Calculated properties

We ran r2SCAN molecular dynamics on one impact of a neutral 8 eV He atom on adsorbate-free W(100) (incidence ⊥ surface, top-layer W 0.81 Å off the incident axis, another W 1.67 Å off it at depth 1.5 Å, slab T = 0 K, depth from the top host atom (+ below, − above)) (remark: one trajectory, not a mean) and found that its kinetic energy of the projectile (at 0.7 fs) is 7.98 eV, its kinetic energy of the projectile (at 4 fs) is 7.92 eV, its kinetic energy of the projectile (at 7.3 fs) is 7.78 eV, its kinetic energy of the projectile (at 10.7 fs) is 6.86 eV, its kinetic energy of the projectile (at 14.6 fs) is 2.22 eV and its kinetic energy of the projectile (at 15.3 fs) is 2.64 eV.
When one impact of a neutral 6.8 eV Xe atom on bare Pt(111) (incident at 30° from the normal, on a line that passes 0.83 Å from Pt at the top and 1.94 Å from Pt at the top, slab at 0 K, depths below the host's highest atom, negative above it) is calculated with r2SCAN molecular dynamics (remark: one trajectory, not a mean), the kinetic energy of the projectile (at 1.3 fs) is 6.86 eV, the kinetic energy of the projectile (at 24 fs) is 6.90 eV, the kinetic energy of the projectile (at 44.4 fs) is 6.86 eV, the kinetic energy of the projectile (at 65.1 fs) is 6.45 eV, the kinetic energy of the projectile (at 87.2 fs) is 4.41 eV and the kinetic energy of the projectile (at 103.4 fs) is 1.41 eV.